Relaxed structures from a DFT study of Fe on Si's site at the Si core of the 90° Shockley partial in SiC (F-43m)

They can include metastable forms and reference structures, such as a clean host or a free molecule. Learned potentials proposed many of the starting structures, and made any amorphous part.

The defect in the dipole's cell (C288FeSi287, net moment 4 μB), relaxed in r2SCAN:
576
Lattice="15.0888 -15.1411 0.0158 16.9147 15.1411 -0.0209 0 0 12.3218" pbc="T T T"
C 8.443 -7.883 0.015
Si 15.609 -7.254 0.005
C 15.644 -5.363 0.005
C 20.928 -5.381 0.007
Si 22.7 -4.785 0.023
Si 6.599 -4.703 0.007
Si 17.432 -4.735 0.003
C 22.753 -2.899 0.024
C 27.847 -2.914 0.006
C 17.536 -2.846 0.001
Si 2.882 -2.199 0.007
Si 14.025 -2.196 0.001
C 2.643 -0.308 0.013
C 7.787 -0.342 0.008
C 14.279 -0.312 -0.002
Si 6.076 0.363 0.046
C 16.274 2.211 -0.002
C 27.271 2.158 0.004
C 5.885 2.257 -0.003
C 11.07 2.354 0
Si 18.076 2.842 -0.006
Si 29.047 2.83 -0.009
Si 12.822 2.902 0.004
C 18.152 4.733 0.001
C 23.549 4.681 0.028
C 12.869 4.769 0.008
Si 25.352 5.331 0.003
Si 9.346 5.396 -0.007
Si 14.63 5.38 0.004
Si 19.949 5.353 0.004
C 9.342 7.25 0.001
C 14.638 7.258 0.006
C 19.965 7.251 0.001
Si 11.106 7.857 0.021
Si 16.402 7.889 0
Si 21.755 7.884 0.006
C 11.083 9.719 0.048
C 16.365 9.777 -0.005
C 21.729 9.783 -0.005
Si 12.829 10.358 0.005
Si 18.13 10.409 -0.008
C 18.036 12.3 -0.018
Si 10.889 0.511 0.131
Si 23.544 2.756 0.064
Si 24.523 -2.322 0.17
C 25.057 -0.498 0.606
Si 8.799 0.511 1.232
C 26.592 -0.492 1.315
C 13.057 -12.935 1.543
Si 14.819 -12.295 1.547
C 14.742 -10.406 1.546
C 20.032 -10.364 1.533
Si 16.51 -9.772 1.546
C 11.131 -7.886 1.545
C 16.493 -7.885 1.545
C 21.775 -7.874 1.543
Si 12.93 -7.252 1.547
Si 18.264 -7.252 1.544
C 12.965 -5.35 1.546
C 18.292 -5.37 1.544
C 7.55 -5.301 1.545
Si 20.067 -4.753 1.546
Si 9.37 -4.665 1.513
Si 14.77 -4.728 1.546
C 20.148 -2.869 1.54
C 14.875 -2.835 1.546
C 9.417 -2.747 1.462
Si 11.333 -2.152 1.528
Si 16.692 -2.204 1.539
C 22.169 -0.381 1.489
C 16.93 -0.318 1.525
Si 18.756 0.311 1.498
Si 30.179 0.313 1.506
C 3.261 2.23 1.532
C 13.647 2.222 1.543
C 18.958 2.199 1.528
C 8.453 2.33 1.489
Si 20.793 2.804 1.533
Si 4.985 2.907 1.519
Si 15.424 2.851 1.541
Si 10.203 2.953 1.534
C 15.496 4.738 1.543
C 20.846 4.708 1.542
C 26.245 4.666 1.538
C 10.222 4.802 1.544
Si 6.697 5.411 1.515
Si 11.991 5.385 1.547
Si 17.275 5.368 1.541
C 17.291 7.259 1.541
C 22.667 7.25 1.548
Si 13.749 7.875 1.548
Si 19.071 7.89 1.54
C 13.715 9.752 1.548
C 19.041 9.786 1.535
Si 15.464 10.396 1.536
Si 20.821 10.428 1.533
C 15.373 12.282 1.522
Si 17.112 12.93 1.52
C 16.897 14.822 1.509
Si 11.133 -9.803 1.55
Si 23.547 -7.288 1.553
Si 7.545 -7.233 1.558
C 23.542 -5.441 1.561
Si 25.292 -4.835 1.626
C 3.824 -2.817 1.553
Si 21.923 -2.272 1.554
Si 26.966 -2.327 1.554
Si 5.608 -2.142 1.56
C 5.3 -0.257 1.613
C 11.743 -0.296 1.583
Si 3.475 0.344 1.564
Si 13.491 0.331 1.555
Si 26.271 2.727 1.551
Si 22.654 5.327 1.566
C 11.99 7.248 1.558
C 25.264 -2.992 1.715
C 24.384 2.107 1.656
Si 23.919 0.233 1.869
C 9.121 -0.276 2.931
Si 8.609 -2.102 3.026
C 29.283 -0.335 3.007
Si 21.337 0.269 3.019
Si 27.404 0.266 2.961
Si 7.578 2.958 3.023
C 7.579 4.81 3.049
C 15.716 -12.926 3.087
Si 17.465 -12.285 3.09
C 12.053 -10.422 3.087
C 17.396 -10.402 3.087
Si 13.837 -9.782 3.086
Si 19.151 -9.759 3.082
C 8.443 -7.886 3.095
C 13.824 -7.886 3.085
C 19.132 -7.887 3.084
Si 15.609 -7.256 3.085
Si 20.895 -7.269 3.083
Si 10.238 -7.234 3.084
C 15.645 -5.365 3.085
C 20.903 -5.413 3.087
C 10.258 -5.309 3.073
Si 22.669 -4.843 3.093
Si 12.08 -4.704 3.087
Si 17.431 -4.736 3.084
Si 6.654 -4.637 3.089
C 22.675 -3.017 3.09
C 27.85 -2.901 3.101
C 12.164 -2.804 3.097
C 17.532 -2.848 3.081
C 6.648 -2.666 3.085
Si 2.865 -2.2 3.084
Si 14.021 -2.19 3.091
Si 19.323 -2.224 3.078
C 2.614 -0.308 3.083
C 14.291 -0.306 3.109
C 19.541 -0.335 3.057
Si 0.821 0.323 3.068
Si 16.099 0.324 3.085
Si 10.878 0.351 3.102
C 11.021 2.241 3.066
C 16.285 2.212 3.079
C 21.657 2.156 3.096
C 27.246 2.164 3.063
C 5.823 2.355 3.069
Si 18.085 2.84 3.073
Si 29.036 2.819 3.058
Si 12.793 2.858 3.079
C 12.848 4.738 3.086
C 18.159 4.735 3.078
C 23.546 4.68 3.128
Si 25.353 5.327 3.085
Si 9.343 5.405 3.077
Si 14.619 5.364 3.083
Si 19.956 5.357 3.082
C 14.63 7.246 3.086
C 9.339 7.258 3.085
C 19.977 7.263 3.079
Si 11.108 7.85 3.103
Si 16.396 7.883 3.08
Si 21.772 7.904 3.083
C 11.091 9.703 3.13
C 16.36 9.77 3.076
C 21.763 9.828 3.073
Si 12.828 10.36 3.094
Si 18.124 10.405 3.072
C 18.025 12.294 3.062
Si 14.467 12.917 3.054
Si 6.009 0.502 3.2
Si 23.533 2.757 3.185
Si 24.356 -2.346 3.268
C 23.843 -0.512 3.732
Si 8.104 0.514 4.241
C 22.302 -0.501 4.405
C 26.735 -0.379 4.546
C 13.041 -12.938 4.621
Si 14.811 -12.3 4.626
C 14.737 -10.409 4.628
C 20.031 -10.363 4.632
Si 11.152 -9.782 4.629
Si 16.506 -9.774 4.628
C 11.142 -7.876 4.623
C 16.489 -7.888 4.627
C 21.777 -7.875 4.624
Si 18.26 -7.256 4.625
Si 23.547 -7.279 4.639
Si 7.544 -7.235 4.634
Si 12.936 -7.248 4.625
C 12.971 -5.351 4.624
C 18.287 -5.377 4.626
C 23.544 -5.425 4.646
C 7.55 -5.303 4.629
Si 20.06 -4.766 4.625
Si 9.366 -4.667 4.624
Si 14.774 -4.729 4.625
C 20.134 -2.892 4.622
C 3.806 -2.833 4.618
C 14.881 -2.839 4.627
C 9.405 -2.738 4.622
Si 21.905 -2.328 4.612
Si 26.96 -2.271 4.631
Si 16.694 -2.205 4.623
Si 5.575 -2.147 4.619
C 16.93 -0.318 4.624
Si 3.416 0.334 4.636
Si 13.439 0.34 4.65
Si 18.736 0.314 4.605
Si 30.154 0.31 4.569
C 3.255 2.228 4.619
C 13.639 2.223 4.623
C 18.946 2.204 4.618
C 8.438 2.324 4.551
Si 15.423 2.847 4.618
Si 20.774 2.818 4.621
Si 26.341 2.807 4.636
Si 4.979 2.91 4.617
Si 10.195 2.906 4.599
C 15.494 4.735 4.622
C 20.839 4.719 4.627
C 26.281 4.71 4.62
C 10.216 4.772 4.611
Si 22.647 5.339 4.648
Si 6.698 5.407 4.597
Si 11.984 5.373 4.627
Si 17.275 5.365 4.619
C 11.987 7.239 4.639
C 17.289 7.255 4.62
C 22.664 7.257 4.629
Si 13.748 7.869 4.627
Si 19.07 7.885 4.619
C 13.716 9.743 4.627
C 19.037 9.779 4.611
Si 15.462 10.396 4.615
Si 20.815 10.419 4.61
C 15.37 12.286 4.601
Si 17.11 12.931 4.599
C 16.889 14.824 4.582
Si 25.301 -4.824 4.684
C 25.278 -2.972 4.74
Si 11.297 -2.152 4.653
C 5.158 -0.284 4.666
C 11.594 -0.27 4.695
C 24.559 2.142 4.74
Si 24.989 0.259 4.953
C 7.807 -0.291 5.929
Si 21.51 0.259 6.049
Si 8.317 -2.143 6.09
C 19.63 -0.338 6.104
C 29.363 -0.339 6.125
Si 27.568 0.264 6.081
C 21.689 2.157 6.138
C 5.879 2.252 6.138
Si 7.591 2.943 6.099
C 7.578 4.797 6.128
Si 9.345 5.392 6.149
C 18.03 12.297 6.143
Si 14.472 12.908 6.142
C 15.713 -12.927 6.17
Si 17.463 -12.285 6.171
C 12.056 -10.415 6.171
C 17.398 -10.399 6.17
Si 13.838 -9.778 6.17
Si 19.152 -9.747 6.167
C 8.443 -7.885 6.175
C 13.824 -7.883 6.168
C 19.139 -7.873 6.167
Si 15.609 -7.254 6.168
Si 20.908 -7.254 6.165
Si 10.242 -7.243 6.164
C 15.644 -5.363 6.168
C 20.927 -5.381 6.169
C 10.271 -5.332 6.151
Si 22.7 -4.785 6.184
Si 6.6 -4.702 6.167
Si 12.087 -4.714 6.165
Si 17.432 -4.735 6.166
C 22.752 -2.899 6.185
C 27.846 -2.915 6.168
C 6.522 -2.811 6.157
C 12.187 -2.82 6.168
C 17.536 -2.845 6.163
Si 2.874 -2.2 6.166
Si 14.026 -2.197 6.168
Si 19.334 -2.221 6.155
C 2.619 -0.311 6.187
C 14.278 -0.313 6.176
Si 0.812 0.321 6.162
Si 16.083 0.323 6.159
Si 6.047 0.357 6.153
C 16.274 2.211 6.162
C 27.27 2.158 6.165
C 11.076 2.352 6.152
Si 18.077 2.842 6.157
Si 23.544 2.755 6.225
Si 29.046 2.83 6.154
Si 12.826 2.902 6.161
C 18.152 4.732 6.162
C 23.549 4.681 6.188
C 12.868 4.768 6.167
Si 25.352 5.329 6.164
Si 14.63 5.379 6.164
Si 19.949 5.353 6.165
C 9.34 7.246 6.159
C 14.637 7.257 6.167
C 19.966 7.251 6.162
Si 11.105 7.855 6.181
Si 16.4 7.888 6.16
Si 21.755 7.884 6.166
C 11.082 9.717 6.208
C 16.363 9.775 6.156
C 21.73 9.786 6.154
Si 12.828 10.357 6.166
Si 18.127 10.407 6.151
Si 24.523 -2.323 6.331
Si 10.908 0.506 6.28
C 25.057 -0.499 6.766
Si 8.798 0.516 7.26
C 26.591 -0.492 7.476
C 9.394 -2.743 7.613
C 8.459 2.327 7.609
C 13.057 -12.935 7.707
Si 14.819 -12.295 7.71
C 14.741 -10.406 7.709
C 20.039 -10.378 7.697
Si 11.132 -9.804 7.712
Si 16.509 -9.772 7.709
C 11.13 -7.887 7.708
C 16.493 -7.885 7.707
C 21.778 -7.884 7.702
Si 12.93 -7.253 7.709
Si 18.264 -7.253 7.707
Si 23.547 -7.292 7.713
Si 7.544 -7.237 7.717
C 12.964 -5.352 7.71
C 18.293 -5.371 7.706
C 23.542 -5.444 7.721
C 7.547 -5.307 7.703
Si 20.067 -4.754 7.708
Si 9.363 -4.667 7.669
Si 14.77 -4.729 7.709
C 20.148 -2.87 7.702
C 3.822 -2.82 7.71
C 14.875 -2.837 7.711
Si 21.923 -2.272 7.715
Si 26.966 -2.328 7.715
Si 5.607 -2.167 7.716
Si 11.316 -2.151 7.693
Si 16.692 -2.205 7.702
C 22.17 -0.382 7.65
C 16.93 -0.319 7.69
Si 3.478 0.342 7.716
Si 13.469 0.332 7.73
Si 18.756 0.31 7.661
Si 30.177 0.312 7.671
C 3.273 2.226 7.693
C 13.639 2.222 7.706
C 18.958 2.198 7.69
Si 26.27 2.727 7.712
Si 15.419 2.849 7.704
Si 20.793 2.803 7.694
Si 5.001 2.892 7.672
Si 10.203 2.958 7.68
C 15.493 4.737 7.704
C 20.845 4.707 7.703
C 26.245 4.665 7.699
C 10.222 4.804 7.699
Si 22.653 5.326 7.727
Si 6.704 5.398 7.675
Si 11.99 5.386 7.706
Si 17.273 5.367 7.702
C 11.99 7.248 7.718
C 22.666 7.248 7.708
C 17.29 7.258 7.701
Si 13.749 7.875 7.708
Si 19.07 7.888 7.7
C 13.715 9.752 7.709
C 19.039 9.784 7.694
Si 15.464 10.396 7.696
Si 20.819 10.423 7.692
C 15.373 12.282 7.683
Si 17.112 12.93 7.682
C 16.894 14.822 7.678
Si 25.292 -4.836 7.787
C 5.344 -0.274 7.753
C 11.703 -0.289 7.765
C 24.384 2.107 7.817
C 25.263 -2.993 7.876
Si 23.919 0.232 8.029
C 8.957 -0.276 8.95
Si 27.403 0.265 9.123
C 15.725 -12.927 9.248
C 12.052 -10.422 9.249
C 17.401 -10.404 9.248
Si 13.836 -9.782 9.248
Si 19.157 -9.766 9.244
C 13.824 -7.887 9.247
C 19.135 -7.893 9.245
Si 15.609 -7.256 9.247
Si 20.898 -7.276 9.244
Si 10.235 -7.23 9.245
C 15.645 -5.367 9.246
C 20.904 -5.418 9.247
C 10.253 -5.302 9.233
Si 6.647 -4.654 9.248
Si 12.076 -4.702 9.248
Si 17.431 -4.736 9.245
C 17.533 -2.849 9.242
C 6.632 -2.699 9.24
Si 2.872 -2.203 9.246
Si 19.324 -2.224 9.239
Si 8.553 -2.104 9.178
C 2.64 -0.309 9.245
C 19.543 -0.336 9.218
C 29.281 -0.335 9.17
Si 0.831 0.323 9.23
Si 16.093 0.323 9.247
Si 21.338 0.268 9.18
C 16.28 2.211 9.24
C 27.246 2.164 9.224
C 5.865 2.312 9.224
C 11.002 2.259 9.226
Si 18.082 2.839 9.235
Si 29.035 2.82 9.22
Si 7.62 2.922 9.189
Si 12.782 2.861 9.24
C 12.846 4.741 9.246
C 18.157 4.733 9.239
C 7.585 4.791 9.205
Si 25.352 5.326 9.246
Si 9.346 5.402 9.239
Si 14.618 5.365 9.244
Si 19.954 5.355 9.243
C 14.63 7.247 9.246
C 9.339 7.256 9.245
C 19.975 7.261 9.24
Si 16.397 7.883 9.241
Si 21.769 7.899 9.244
C 16.361 9.771 9.237
C 21.758 9.82 9.233
Si 18.125 10.406 9.233
C 18.03 12.296 9.223
Si 14.467 12.918 9.215
Si 17.475 -12.286 9.251
C 8.442 -7.887 9.255
Si 22.67 -4.845 9.254
C 22.675 -3.019 9.251
C 27.85 -2.901 9.262
C 12.155 -2.803 9.258
Si 14.015 -2.191 9.252
C 14.28 -0.307 9.272
Si 10.786 0.382 9.261
Si 6.034 0.475 9.313
C 21.657 2.156 9.257
Si 23.533 2.756 9.346
C 23.546 4.68 9.289
Si 11.109 7.85 9.264
C 11.091 9.703 9.291
Si 12.828 10.36 9.255
Si 24.356 -2.347 9.429
C 23.843 -0.513 9.893
Fe 8.196 0.459 10.541
C 22.303 -0.502 10.565
C 26.734 -0.379 10.707
Si 30.157 0.31 10.729
C 8.454 2.388 10.745
C 16.895 14.824 10.74
C 13.043 -12.938 10.781
Si 14.814 -12.3 10.786
C 14.738 -10.41 10.788
C 20.042 -10.377 10.788
Si 11.15 -9.781 10.789
Si 16.507 -9.775 10.787
C 11.14 -7.873 10.783
C 16.49 -7.888 10.787
C 21.781 -7.882 10.784
Si 18.261 -7.257 10.784
Si 23.549 -7.282 10.801
Si 7.544 -7.236 10.796
Si 12.935 -7.247 10.786
C 12.97 -5.351 10.783
C 18.288 -5.378 10.786
C 23.545 -5.427 10.807
C 7.547 -5.307 10.79
Si 20.061 -4.767 10.785
Si 25.301 -4.824 10.845
Si 9.358 -4.656 10.783
Si 14.773 -4.729 10.785
C 20.134 -2.893 10.782
C 3.816 -2.829 10.781
C 14.88 -2.84 10.785
C 9.384 -2.718 10.781
Si 21.906 -2.329 10.773
Si 26.96 -2.271 10.792
Si 5.594 -2.166 10.781
Si 16.694 -2.205 10.782
Si 11.277 -2.149 10.809
C 5.251 -0.283 10.815
C 11.538 -0.262 10.843
C 16.931 -0.319 10.781
Si 3.455 0.34 10.79
Si 13.414 0.343 10.803
Si 18.737 0.314 10.764
C 3.275 2.227 10.777
C 13.628 2.224 10.782
C 18.946 2.204 10.778
Si 15.417 2.847 10.779
Si 20.773 2.818 10.782
Si 26.341 2.807 10.797
Si 5.006 2.894 10.786
Si 10.194 2.929 10.773
C 15.492 4.736 10.783
C 20.838 4.718 10.787
C 26.28 4.711 10.782
C 10.227 4.792 10.777
Si 22.647 5.338 10.809
Si 6.71 5.396 10.759
Si 11.99 5.382 10.791
Si 17.273 5.364 10.78
C 11.992 7.246 10.801
C 17.289 7.256 10.781
C 22.663 7.256 10.79
Si 13.75 7.872 10.789
Si 19.07 7.885 10.78
C 13.719 9.746 10.788
C 19.038 9.781 10.773
Si 15.464 10.398 10.776
Si 20.817 10.419 10.773
C 15.373 12.288 10.761
Si 17.114 12.932 10.76
C 25.278 -2.972 10.901
C 24.558 2.142 10.901
Si 24.988 0.259 11.114
Si 21.511 0.259 12.209
Si 27.569 0.264 12.24
C 15.718 -12.927 12.326
Si 17.468 -12.286 12.33
C 12.056 -10.414 12.33
C 17.4 -10.399 12.326
Si 13.839 -9.778 12.33
Si 19.155 -9.748 12.322
C 13.824 -7.883 12.328
C 19.141 -7.873 12.323
Si 20.909 -7.255 12.324
Si 10.24 -7.239 12.324
C 10.269 -5.326 12.31
Si 12.086 -4.712 12.321
C 6.519 -2.82 12.322
C 12.186 -2.818 12.319
Si 19.335 -2.221 12.314
Si 8.314 -2.138 12.293
C 19.63 -0.338 12.263
C 29.364 -0.338 12.284
Si 0.824 0.322 12.314
Si 16.083 0.323 12.311
C 21.689 2.157 12.298
Si 7.601 2.945 12.281
C 7.579 4.804 12.305
Si 14.473 12.909 12.302
